Relaxed structures from a DFT study of NH2 adsorbed on Rh(211) precovered with 9.4 NH per nm²

They can include metastable forms and reference structures, such as a clean host or a free molecule. Learned potentials proposed many of the starting structures, and made any amorphous part.

A slab (H12N11Rh72), relaxed in rev-vdW-DF2 with the first 36 atoms held:
95
Lattice="10.4379 0 0 -2.0876 10.227 0 0 0 25" pbc="T T F"
Rh 9.394 0.852 6
Rh 7.307 2.557 6
Rh 5.219 4.261 6
Rh 3.131 5.966 6
Rh 1.044 7.67 6
Rh -1.044 9.375 6
Rh 3.479 0 6.778
Rh 1.392 1.704 6.778
Rh -0.696 3.409 6.778
Rh 7.654 5.114 6.778
Rh 5.567 6.818 6.778
Rh 3.479 8.523 6.778
Rh 5.915 0.852 7.556
Rh 3.827 2.557 7.556
Rh 1.74 4.261 7.556
Rh -0.348 5.966 7.556
Rh 8.002 7.67 7.556
Rh 5.915 9.375 7.556
Rh 0 0 8.334
Rh 8.35 1.704 8.334
Rh 6.263 3.409 8.334
Rh 4.175 5.114 8.334
Rh 2.088 6.818 8.334
Rh 0 8.523 8.334
Rh 2.436 0.852 9.112
Rh 0.348 2.557 9.112
Rh 8.698 4.261 9.112
Rh 6.611 5.966 9.112
Rh 4.523 7.67 9.112
Rh 2.436 9.375 9.112
Rh 6.959 0 9.89
Rh 4.871 1.704 9.89
Rh 2.783 3.409 9.89
Rh 0.696 5.114 9.89
Rh -1.392 6.818 9.89
Rh 6.959 8.523 9.89
Rh 7.299 2.55 10.623
Rh 1.038 7.663 10.625
Rh 9.401 0.846 10.667
Rh 5.214 4.26 10.67
Rh 3.132 5.976 10.662
Rh -1.046 9.379 10.673
Rh 1.391 1.701 11.418
Rh 9.732 3.401 11.43
Rh 7.66 5.1 11.427
Rh 5.561 6.811 11.415
Rh 1.388 10.222 11.409
Rh 3.487 8.508 11.466
Rh 5.902 0.839 12.151
Rh 3.788 2.571 12.22
Rh 1.754 4.25 12.191
Rh -0.355 5.953 12.169
Rh 7.986 7.689 12.195
Rh 5.934 9.361 12.194
Rh 8.316 1.71 12.979
Rh 6.276 3.359 12.994
Rh 4.134 5.092 13.034
Rh 2.044 6.842 13.008
Rh 0.014 8.477 13.001
Rh 8.32 10.202 13.068
Rh 2.444 9.422 13.735
Rh 0.373 2.554 13.805
Rh 8.704 4.272 13.841
Rh 6.589 5.952 13.792
Rh 2.422 0.827 13.89
Rh 4.468 7.671 13.906
Rh 6.99 0.067 14.54
Rh 4.908 1.707 14.633
N 6.912 2.125 14.574
Rh 0.692 5.18 14.634
N 0.704 7.239 14.589
N 0.63 0.84 14.708
Rh 2.904 3.485 14.691
N 4.845 5.873 14.677
Rh -1.337 6.851 14.681
Rh 7.004 8.553 14.71
N -0.429 3.653 15.216
N 7.824 5.431 15.21
N 3.731 0.225 15.251
H 7.296 2.616 15.393
H 1.129 7.729 15.39
N 5.209 8.643 15.497
H 4.746 5.387 15.587
H 0.31 0.632 15.664
N 4.405 3.138 15.923
N 8.515 8.291 15.867
N 2.126 4.856 16.04
H -1.214 9.039 15.97
H -0.636 3.381 16.188
H 7.589 5.182 16.181
H 2.738 5.654 16.24
H 1.441 10.207 16.23
H 5.02 8.37 16.468
H 4.013 2.743 16.801
H 1.804 4.459 16.928

A slab (H12N11Rh72), relaxed in rev-vdW-DF2 with the first 36 atoms held:
95
Lattice="10.4379 0 0 -2.0876 10.227 0 0 0 25" pbc="T T F"
Rh 9.394 0.852 6
Rh 7.307 2.557 6
Rh 5.219 4.261 6
Rh 3.131 5.966 6
Rh 1.044 7.67 6
Rh -1.044 9.375 6
Rh 3.479 0 6.778
Rh 1.392 1.704 6.778
Rh -0.696 3.409 6.778
Rh 7.654 5.114 6.778
Rh 5.567 6.818 6.778
Rh 3.479 8.523 6.778
Rh 5.915 0.852 7.556
Rh 3.827 2.557 7.556
Rh 1.74 4.261 7.556
Rh -0.348 5.966 7.556
Rh 8.002 7.67 7.556
Rh 5.915 9.375 7.556
Rh 0 0 8.334
Rh 8.35 1.704 8.334
Rh 6.263 3.409 8.334
Rh 4.175 5.114 8.334
Rh 2.088 6.818 8.334
Rh 0 8.523 8.334
Rh 2.436 0.852 9.112
Rh 0.348 2.557 9.112
Rh 8.698 4.261 9.112
Rh 6.611 5.966 9.112
Rh 4.523 7.67 9.112
Rh 2.436 9.375 9.112
Rh 6.959 0 9.89
Rh 4.871 1.704 9.89
Rh 2.783 3.409 9.89
Rh 0.696 5.114 9.89
Rh -1.392 6.818 9.89
Rh 6.959 8.523 9.89
Rh 7.3 2.548 10.63
Rh 1.041 7.664 10.634
Rh 9.396 0.856 10.664
Rh 5.221 4.263 10.668
Rh 3.129 5.968 10.664
Rh -1.035 9.372 10.659
Rh 1.39 1.715 11.402
Rh 9.729 3.402 11.449
Rh 7.657 5.096 11.437
Rh 5.577 6.824 11.403
Rh 3.462 0 11.453
Rh 3.483 8.501 11.458
Rh 5.9 0.836 12.139
Rh 3.813 2.573 12.198
Rh 1.742 4.258 12.206
Rh -0.35 5.952 12.175
Rh 8.003 7.676 12.197
Rh 5.923 9.372 12.185
Rh 8.303 1.689 13.03
Rh 6.269 3.358 13.034
Rh 4.153 5.091 13.001
Rh 2.054 6.837 13.042
Rh 0.03 8.487 13.033
Rh 8.342 10.192 12.984
Rh 2.437 0.837 13.831
Rh 6.61 5.945 13.81
Rh 2.453 9.387 13.751
Rh 0.317 2.498 13.856
Rh 8.724 4.306 13.855
Rh 4.517 7.653 13.868
N 6.994 2.16 14.563
Rh 2.799 3.49 14.561
N 0.7 7.266 14.619
Rh 7.042 8.552 14.565
Rh 6.981 0.037 14.69
N 0.651 0.717 14.658
Rh 4.916 1.732 14.694
Rh 0.687 5.198 14.704
N 4.839 5.866 14.659
Rh -1.339 6.899 14.732
N -0.435 3.651 15.241
N 7.847 5.452 15.251
H 7.387 2.634 15.383
H 1.102 7.777 15.419
N 3.122 1.802 15.464
N 5.329 8.536 15.494
N 3.067 10.143 15.494
H 0.476 0.243 15.566
H 4.684 5.527 15.618
N 8.409 8.319 15.974
N 2.189 4.8 16.053
H -0.674 3.383 16.206
H 7.593 5.162 16.206
H 2.777 5.616 16.251
H 2.868 1.481 16.409
H 5.074 8.25 16.449
H 2.821 9.842 16.447
H 7.999 7.879 16.821
H 1.89 4.388 16.943

A slab (H12N11Rh72), relaxed in rev-vdW-DF2 with the first 36 atoms held:
95
Lattice="10.4379 0 0 -2.0876 10.227 0 0 0 25" pbc="T T F"
Rh 9.394 0.852 6
Rh 7.307 2.557 6
Rh 5.219 4.261 6
Rh 3.131 5.966 6
Rh 1.044 7.67 6
Rh -1.044 9.375 6
Rh 3.479 0 6.778
Rh 1.392 1.704 6.778
Rh -0.696 3.409 6.778
Rh 7.654 5.114 6.778
Rh 5.567 6.818 6.778
Rh 3.479 8.523 6.778
Rh 5.915 0.852 7.556
Rh 3.827 2.557 7.556
Rh 1.74 4.261 7.556
Rh -0.348 5.966 7.556
Rh 8.002 7.67 7.556
Rh 5.915 9.375 7.556
Rh 0 0 8.334
Rh 8.35 1.704 8.334
Rh 6.263 3.409 8.334
Rh 4.175 5.114 8.334
Rh 2.088 6.818 8.334
Rh 0 8.523 8.334
Rh 2.436 0.852 9.112
Rh 0.348 2.557 9.112
Rh 8.698 4.261 9.112
Rh 6.611 5.966 9.112
Rh 4.523 7.67 9.112
Rh 2.436 9.375 9.112
Rh 6.959 0 9.89
Rh 4.871 1.704 9.89
Rh 2.783 3.409 9.89
Rh 0.696 5.114 9.89
Rh -1.392 6.818 9.89
Rh 6.959 8.523 9.89
Rh 5.214 4.265 10.647
Rh 3.128 5.965 10.621
Rh -1.039 9.389 10.649
Rh 9.38 0.852 10.674
Rh 7.301 2.559 10.653
Rh 1.042 7.667 10.658
Rh 1.391 1.707 11.422
Rh 9.725 3.391 11.436
Rh 7.654 5.119 11.401
Rh 3.479 8.514 11.39
Rh 1.394 10.223 11.426
Rh 5.575 6.798 11.451
Rh 5.895 0.835 12.204
Rh 3.82 2.535 12.195
Rh 1.724 4.228 12.185
Rh -0.368 5.968 12.188
Rh 8.013 7.697 12.194
Rh 5.931 9.359 12.185
Rh 6.203 3.459 12.987
Rh 4.144 5.133 12.983
Rh 2.087 6.754 13.004
Rh -0.022 8.489 12.998
Rh 8.323 10.221 13.02
Rh 8.238 1.687 13.136
Rh 4.534 7.662 13.703
Rh 6.589 6.05 13.825
Rh 2.463 9.309 13.828
Rh 0.335 2.572 13.863
Rh 8.694 4.266 13.858
Rh 2.452 0.798 14.039
Rh 5.071 1.759 14.611
Rh 2.885 3.475 14.576
N 6.871 4.312 14.626
N 2.743 5.529 14.584
Rh -1.329 6.847 14.6
Rh 7.046 8.566 14.586
N 0.575 0.823 14.691
Rh 0.743 5.16 14.696
N 0.721 9.163 14.673
N 7.098 1.718 14.813
Rh 4.872 10.037 14.793
N 3.653 8.558 15.239
N -0.472 3.713 15.281
H 3.183 6.016 15.376
N 3.346 1.848 15.538
N 7.353 6.882 15.503
H 0.337 0.484 15.633
H 7.524 2.255 15.584
H 6.532 4.081 15.572
H 0.536 8.669 15.568
N 0.038 6.551 15.981
H 3.363 8.232 16.171
N 6.354 9.694 16.185
H 9.73 3.465 16.253
H 8.926 0.319 16.49
H 3.15 1.592 16.513
H 7.12 6.622 16.473
H -0.353 6.105 16.833
H 6.076 9.172 17.022
